DFT results

Within r²SCAN, NaTl2Rh3O8 (R3m, #160) is found to have an Im ε_inter at ħω = 0.5 eV of 19, an Im ε_inter at ħω = 0.75 eV of 19, an Im ε_inter at ħω = 1 eV of 12, an Im ε_inter at ħω = 1.25 eV of 4.9, an Im ε_inter at ħω = 1.5 eV of 4.3 and an Im ε_inter at ħω = 2 eV of 2.2.
Within r²SCAN, HfZrPd4Ga2 (P-6m2) is found to have an Im ε_inter at ħω = 3 eV of 18 and an Im ε_inter at ħω = 5 eV of 9.8.
Within r²SCAN, YMgRhPd (F-43m, #216) is found to have an Im ε_inter at ħω = 3 eV of 7.1 and an Im ε_inter at ħω = 5 eV of 7.1.
Au10In3 (P63/m, #176) was studied in r²SCAN, where its Im ε_inter at ħω = 3 eV equals 8.6 and its Im ε_inter at ħω = 5 eV equals 4.2.
Within r²SCAN, YPt2Zn5 (Immm, #71) is found to have an Im ε_inter at ħω = 3 eV of 8.8 and an Im ε_inter at ħω = 5 eV of 5.8.
Within r²SCAN, YCo2Cu (R3m, #160) is found to have an Im ε_inter at ħω = 3 eV of 14 and an Im ε_inter at ħω = 5 eV of 5.9.
CoNi2Al3 (P4/mmm, #123) was studied in r²SCAN, where its Im ε_inter at ħω = 3 eV equals 11 and its Im ε_inter at ħω = 5 eV equals 9.3.
AgAu4Ga2 (C2/m) was studied in r²SCAN, where its Im ε_inter at ħω = 0.5 eV equals 47, its Im ε_inter at ħω = 0.75 eV equals 38, its Im ε_inter at ħω = 1 eV equals 50, its Im ε_inter at ħω = 1.25 eV equals 49, its Im ε_inter at ħω = 1.5 eV equals 36 and its Im ε_inter at ħω = 2 eV equals 21.